Compound  Case  Method  Remark  Breaking Mo-N bond distance at the TS [Å]  net Bader charge on the adsorbate in the activated complex [e]  ZPE(TS) − ZPE(reactant state) [eV]
Mo–(CH3)3CN bond scission step Mo((CH3)3CN)2(N(CH3)2)2* → Mo((CH3)3CN)(N(CH3)2)2* + (CH3)3CN* on an Mo(110) surface carrying 14.3 Al atoms nm⁻²  cell cross-section 1.75 nm^2  rev-vdW-DF2  the saddle has no imaginary mode on a rigid slab  2.83  -3.01  -0.01